Computed values

According to MACE-MPA-0 (machine-learned potential), Rb3AuBr2 (Immm) has a bulk modulus K of 13 GPa. According to WC, ScAu3 (Pmmn) has a bulk modulus K of 147 GPa. At the r2SCAN level, BaGa2O4 (Fd-3m) shows a bulk modulus K of 141 GPa. At the r2SCAN level, In6P2As3Sb (P2/m) shows a bulk modulus K of 71 GPa. According to PET-OMat-S+D3(BJ) (machine-learned potential), ordered BaSrZn0.5Hg0.5Bi2 (Cm) has a bulk modulus K of 29 GPa. According to PET-OMat-S (machine-learned potential), Sr2Au4InSi3 (P-4m2) has a bulk modulus K of 76 GPa. According to MACE-MPA-0 (machine-learned potential), WRu3 (I4/mmm) has a bulk modulus K of 318 GPa. At the MACE-MPA-0 (machine-learned potential) level, CaYPS (R3m) shows a bulk modulus K of 66 GPa.